Simulation summary

## Re2Al (I4/mmm, No. 139), aluminum self-interstitial, Al-Re dumbbell on Re site, lowest-energy form found
r2SCAN + dilute-defect thermodynamics results
remark: not checked against measurements
apparent defect formation energy at 300 °C, stoichiometric composition: 7.69 eV
effective formation energy at 300 °C with 0.2 at.% excess Al: 6.77 eV
effective formation energy at 300 °C with 0.2 at.% excess Re: 8.62 eV

## 4H-SiC, substitutional osmium on the silicon site, Si site with quasi-cubic stacking, spin magnetic moments of 1 μB in the +1 charge state and 0 μB in the 0 charge state, with the 0 state in a metastable atomic configuration
DD-r2SCAN results
trap level E_t − E_v (+1/0): 1.27 eV
trap depth E_c − E_t (+1/0): 2.24 eV

## gas-phase reaction Sb(tBu)3 → Sb(tBu)2 + tBu
CCSD(T)//PBE0-D3(BJ) results
bond-breaking enthalpy at 298 K: 205.1 kJ mol⁻¹

## adsorbed TaCl2 + adsorbed H → adsorbed TaCl + adsorbed HCl on Si-terminated TaSi2(10-12)
optB88-vdW//rev-vdW-DF2 results
remark: the same calculation in rev-vdW-DF2 missed its lab check
activation barrier from reactants adsorbed at infinite separation: 1.56 eV

## gaseous Si(CH2SiMe3)Cl2, name: dichloro(trimethylsilylmethyl)silicon
ωB97M-V//ωB97X-D3(BJ) results
remark: not checked against measurements
adiabatic electron affinity EA_ad: 2.33 eV

## TiCl4 adsorbed at the bare (100) facet of ZrN, molecularly adsorbed at 0.73 per nm²
r2SCAN+rVV10 results
remark: this method missed its lab check
binding energy to the surface (negative if bound): -5.93 eV

## gas-phase dissociative ionization e⁻ + AlMe(NH3) → Al(NH3) + CH3⁺ + 2 e⁻
CCSD(T)//ωB97X-D3(BJ) results
remark: not checked against measurements; a structure keeps a stray imaginary mode
thermochemical threshold at 0 K: 12.78 eV

## free pair of neutral lithium and yttrium atoms, lowest-energy spin-unrestricted solution found
scalar-relativistic r2SCAN results
remark: spin-contaminated, so the true ground state's may differ
excess of α over β electrons at an interatomic distance of 2 Å: 2
excess of α over β electrons at an interatomic distance of 2.2 Å: 2
excess of α over β electrons at an interatomic distance of 2.4 Å: 2